Calculated properties

Q: What does r2SCAN give for Fr2KGdF6 (space group P-1)?
A: The field gradient Vzz (Gd) is 0.12 ×10²¹ V/m², the field gradient's asymmetry (Gd) is 0.22, the quadrupole coupling size (Gd) is 3.69 MHz and the highest NQR line (Gd) is 1.86 MHz.

Task: estimate the r2SCAN result for Cu2C3N3H3I2 (space group Cmc2_1).
Answer: field gradient Vzz (Cu) -3.81 ×10²¹ V/m², field gradient's asymmetry (Cu) 0.83, quadrupole coupling size (Cu) 20.3 MHz, highest NQR line (Cu) 11.2 MHz, field gradient Vzz (I) -17.9 ×10²¹ V/m² and field gradient's asymmetry (I) 0.05

Task: estimate the r2SCAN result for Y3Mg3Ag2Zn (space group P-62m).
Answer: field gradient Vzz (Ag) 5.26 ×10²¹ V/m², field gradient's asymmetry (Ag) 0.00, field gradient Vzz (Zn) 1.28 ×10²¹ V/m², field gradient's asymmetry (Zn) 0.00, quadrupole coupling size (Zn) 3.76 MHz and highest NQR line (Zn) 1.13 MHz

Task: estimate the r2SCAN result for the Fe-Mn-Ga compound Fe2MnGa (space group Immm).
Answer: field gradient Vzz (Fe) -2.91 ×10²¹ V/m², field gradient's asymmetry (Fe) 0.97, field gradient Vzz (Mn) -5.64 ×10²¹ V/m², field gradient's asymmetry (Mn) 0.44, quadrupole coupling size (Mn) 45.0 MHz and highest NQR line (Mn) 13.0 MHz

Task: estimate the r2SCAN result for Sr2Au4Zn3Ge (strontium gold zinc germanide) (space group P-4m2).
Answer: field gradient Vzz (Sr) 0.70 ×10²¹ V/m², field gradient's asymmetry (Sr) 0.92, quadrupole coupling size (Sr) 5.19 MHz, highest NQR line (Sr) 0.803 MHz, field gradient Vzz (Ge) -3.94 ×10²¹ V/m² and field gradient's asymmetry (Ge) 0.00

Q: What does r2SCAN give for ThCr2Si2-type NdCo2P2?
A: The field gradient Vzz (Co) is -2.68 ×10²¹ V/m², the field gradient's asymmetry (Co) is 0.00, the quadrupole coupling size (Co) is 27.2 MHz, the highest NQR line (Co) is 5.83 MHz, the field gradient Vzz (P) is 5.69 ×10²¹ V/m² and the field gradient's asymmetry (P) is 0.00.

Task: estimate the r2SCAN+U result for Cu3Co3Te2O12 (space group I2_13).
Answer: field gradient Vzz (Cu) -18.6 ×10²¹ V/m², field gradient's asymmetry (Cu) 0.07, quadrupole coupling size (Cu) 99.1 MHz, highest NQR line (Cu) 49.6 MHz, field gradient Vzz (Co) 11.2 ×10²¹ V/m² and field gradient's asymmetry (Co) 0.31

Q: What does r2SCAN give for YBi2TaO8 (yttrium bismuth tantalum oxide) (space group Cmmm)?
A: The field gradient Vzz (Y) is 12.3 ×10²¹ V/m², the field gradient's asymmetry (Y) is 0.19, the field gradient Vzz (Bi) is -13.5 ×10²¹ V/m², the field gradient's asymmetry (Bi) is 0.40, the quadrupole coupling size (Bi) is 138 MHz and the highest NQR line (Bi) is 22.7 MHz.

Q: What does r2SCAN+rVV10 give for silver(II) nitrate (space group P2_1/c)?
A: The field gradient Vzz (Ag) is -2.32 ×10²¹ V/m², the field gradient's asymmetry (Ag) is 0.78, the field gradient Vzz (N) is 0.98 ×10²¹ V/m², the field gradient's asymmetry (N) is 0.72, the quadrupole coupling size (N) is 0.484 MHz and the highest NQR line (N) is 0.450 MHz.

Q: What does r2SCAN give for CsB5O8 (space group P21/c)?
A: The field gradient Vzz (Cs) is -6.48 ×10²¹ V/m², the field gradient's asymmetry (Cs) is 0.69, the quadrupole coupling size (Cs) is 0.537 MHz and the highest NQR line (Cs) is 0.109 MHz.

Q: What does r2SCAN give for EuAg2InS4 (europium silver indium sulfide) (space group I-42m)?
A: The field gradient Vzz (In) is -1.92 ×10²¹ V/m², the field gradient's asymmetry (In) is 0.00, the quadrupole coupling size (In) is 35.7 MHz, the highest NQR line (In) is 5.96 MHz, the field gradient Vzz (S) is -8.83 ×10²¹ V/m² and the field gradient's asymmetry (S) is 0.02.

Task: estimate the r2SCAN result for SrZnOSe (space group P2_12_12_1).
Answer: field gradient Vzz (Se) 13.8 ×10²¹ V/m² and field gradient's asymmetry (Se) 0.83

Task: estimate the r2SCAN result for Ni8SbP2 (space group C2/m).
Answer: field gradient Vzz (Sb) 11.7 ×10²¹ V/m², field gradient's asymmetry (Sb) 0.27, quadrupole coupling size (Sb) 154 MHz, highest NQR line (Sb) 45.4 MHz, field gradient Vzz (P) -1.65 ×10²¹ V/m² and field gradient's asymmetry (P) 0.55

Task: estimate the r2SCAN result for Dion–Jacobson layered perovskite CsBiNb2O7.
Answer: field gradient Vzz (Cs) -1.41 ×10²¹ V/m², field gradient's asymmetry (Cs) 0.21, quadrupole coupling size (Cs) 0.117 MHz, highest NQR line (Cs) 0.025 MHz, field gradient Vzz (Bi) 35.4 ×10²¹ V/m² and field gradient's asymmetry (Bi) 0.97

Task: estimate the r2SCAN result for ZnGa5Al6 (space group C2/m).
Answer: field gradient Vzz (Zn) -1.67 ×10²¹ V/m², field gradient's asymmetry (Zn) 0.02, quadrupole coupling size (Zn) 4.94 MHz and highest NQR line (Zn) 1.48 MHz

Task: estimate the r2SCAN result for BaNiZn2 (space group Cmcm).
Answer: field gradient Vzz (Ba) -9.66 ×10²¹ V/m², field gradient's asymmetry (Ba) 0.91, quadrupole coupling size (Ba) 55.1 MHz, highest NQR line (Ba) 31.1 MHz, field gradient Vzz (Ni) 3.92 ×10²¹ V/m² and field gradient's asymmetry (Ni) 0.20

Q: What does r2SCAN give for the Sc-Ta-Ru compound ScTaRu2 (space group P4/mmm)?
A: The field gradient Vzz (Sc) is -0.05 ×10²¹ V/m², the field gradient's asymmetry (Sc) is 0.00, the quadrupole coupling size (Sc) is 0.251 MHz, the highest NQR line (Sc) is 0.054 MHz, the field gradient Vzz (Ta) is 0.16 ×10²¹ V/m² and the field gradient's asymmetry (Ta) is 0.00.

Task: estimate the r2SCAN result for gallium niobate (space group Pnc2).
Answer: field gradient Vzz (Ga) 2.72 ×10²¹ V/m², field gradient's asymmetry (Ga) 0.96, quadrupole coupling size (Ga) 11.2 MHz, highest NQR line (Ga) 6.43 MHz, field gradient Vzz (Nb) 12.8 ×10²¹ V/m² and field gradient's asymmetry (Nb) 0.30

Q: What does r2SCAN+U give for Li2FeW2O8 (lithium iron tungsten oxide) (space group P-1)?
A: The field gradient Vzz (Li) is 0.047 ×10²¹ V/m², the field gradient's asymmetry (Li) is 0.70, the quadrupole coupling size (Li) is 0.046 MHz, the highest NQR line (Li) is 0.025 MHz, the field gradient Vzz (Fe) is 16.1 ×10²¹ V/m² and the field gradient's asymmetry (Fe) is 0.21.

Q: What does r2SCAN give for PrRu2P2 (praseodymium ruthenium phosphide) (space group I4/mmm)?
A: The field gradient Vzz (Ru) is 2.98 ×10²¹ V/m², the field gradient's asymmetry (Ru) is 0.00, the quadrupole coupling size (Ru) is 33.2 MHz, the highest NQR line (Ru) is 9.96 MHz, the field gradient Vzz (P) is 1.51 ×10²¹ V/m² and the field gradient's asymmetry (P) is 0.00.

Task: estimate the r2SCAN result for Hf2TiNi2Pd2P4 (space group Pm).
Answer: field gradient Vzz (Ti) -2.31 ×10²¹ V/m², field gradient's asymmetry (Ti) 0.31, quadrupole coupling size (Ti) 13.8 MHz and highest NQR line (Ti) 2.92 MHz

Q: What does r2SCAN give for the Y-Sc-Al compound YSc5Al6 (space group Immm)?
A: The field gradient Vzz (Y) is -0.82 ×10²¹ V/m² and the field gradient's asymmetry (Y) is 0.78.

Q: What does r2SCAN give for YAg3P2S8 (space group C2/c)?
A: The field gradient Vzz (Y) is 4.89 ×10²¹ V/m², the field gradient's asymmetry (Y) is 0.67, the field gradient Vzz (P) is 1.35 ×10²¹ V/m² and the field gradient's asymmetry (P) is 0.44.

Q: What does r2SCAN give for BaAgIn2Sn (space group Imm2)?
A: The field gradient Vzz (Ba) is 2.86 ×10²¹ V/m², the field gradient's asymmetry (Ba) is 0.03, the quadrupole coupling size (Ba) is 16.3 MHz, the highest NQR line (Ba) is 8.16 MHz, the field gradient Vzz (Ag) is -5.19 ×10²¹ V/m² and the field gradient's asymmetry (Ag) is 0.53.

Q: What does r2SCAN give for the Ca-Rh-Au-Sn compound Ca2Rh3AuSn4 (space group P-4m2)?
A: The field gradient Vzz (Ca) is 0.93 ×10²¹ V/m², the field gradient's asymmetry (Ca) is 0.41, the quadrupole coupling size (Ca) is 0.919 MHz and the highest NQR line (Ca) is 0.193 MHz.

Q: What does r2SCAN give for Ba3BN3 (space group P4/mmm)?
A: The field gradient Vzz (B) is -3.44 ×10²¹ V/m², the field gradient's asymmetry (B) is 0.00, the quadrupole coupling size (B) is 3.37 MHz and the highest NQR line (B) is 1.69 MHz.

Q: What does r2SCAN+U give for CoSn2F11 (cobalt tin fluoride) (space group Ibam)?
A: The field gradient Vzz (Co) is 11.8 ×10²¹ V/m², the field gradient's asymmetry (Co) is 0.75, the quadrupole coupling size (Co) is 120 MHz, the highest NQR line (Co) is 24.1 MHz, the field gradient Vzz (Sn) is -8.71 ×10²¹ V/m² and the field gradient's asymmetry (Sn) is 0.86.

Q: What does r2SCAN+rVV10 give for Tl8SeI3Cl3 (space group R-3m)?
A: The field gradient Vzz (Se) is -1.82 ×10²¹ V/m², the field gradient's asymmetry (Se) is 0.00, the field gradient Vzz (I) is 9.22 ×10²¹ V/m², the field gradient's asymmetry (I) is 0.16, the quadrupole coupling size (I) is 153 MHz and the highest NQR line (I) is 45.7 MHz.

Q: What does r2SCAN give for CaInF5 (calcium indium fluoride) (space group C2/c)?
A: The field gradient Vzz (Ca) is -3.07 ×10²¹ V/m², the field gradient's asymmetry (Ca) is 0.07, the quadrupole coupling size (Ca) is 3.03 MHz, the highest NQR line (Ca) is 0.648 MHz, the field gradient Vzz (In) is 10.6 ×10²¹ V/m² and the field gradient's asymmetry (In) is 0.59.

Q: What does r2SCAN give for the Hf-Fe-Sn compound HfFeSn (space group Cmcm)?
A: The field gradient Vzz (Hf) is 3.93 ×10²¹ V/m², the field gradient's asymmetry (Hf) is 0.49, the quadrupole coupling size (Hf) is 320 MHz, the highest NQR line (Hf) is 66.9 MHz, the field gradient Vzz (Fe) is 1.56 ×10²¹ V/m² and the field gradient's asymmetry (Fe) is 0.04.

Q: What does r2SCAN+rVV10 give for BaSi2S5 (space group Fd-3m)?
A: The field gradient Vzz (Ba) is -12.3 ×10²¹ V/m², the field gradient's asymmetry (Ba) is 0.00, the quadrupole coupling size (Ba) is 70.1 MHz, the highest NQR line (Ba) is 35.0 MHz, the field gradient Vzz (Si) is -1.89 ×10²¹ V/m² and the field gradient's asymmetry (Si) is 0.00.

Task: estimate the r2SCAN result for the Sr-Rh-Al compound SrRh2Al5 (space group Immm).
Answer: field gradient Vzz (Sr) 6.82 ×10²¹ V/m², field gradient's asymmetry (Sr) 0.15, quadrupole coupling size (Sr) 50.3 MHz, highest NQR line (Sr) 8.36 MHz, field gradient Vzz (Rh) 1.20 ×10²¹ V/m² and field gradient's asymmetry (Rh) 0.76